DFT results

DFT (r2SCAN) predicts that a Ga atom (bonded to 4 O; 3.28 Å from the defect) at an O vacancy (charge 0; the missing O was bonded to 3 Ga; nearest metals Ga at 1.6 Å, Ga at 1.7 Å, Ga at 2.3 Å, Ga at 3.2 Å and Ga at 3.3 Å) in amorphous gallium zinc oxide with an atomic Ga:Zn ratio of 5:1 (remark: such values missed their lab check; a learned potential made the glass; includes a lasting rearrangement of the glass) has a ⁷¹Ga C_Q of -20.1 MHz and an electric-field-gradient (EFG) asymmetry η of 0.27.

HSE06 on r2SCAN geometries gives a Ga atom (bonded to 4 O; 3.41 Å from the defect) at interstitial H (charge -1; as a hydroxyl; nearest metals Zn at 2.5 Å, Zn at 2.6 Å, Zn at 3.0 Å, Ga at 3.0 Å and Zn at 3.2 Å) in amorphous gallium zinc oxide with an atomic Ga:Zn ratio of 1:1 (remark: such values missed their lab check; a learned potential made the glass; metals trap two of the electrons; the sign means little, as η is near 1) a ⁷¹Ga C_Q of -9.0 MHz.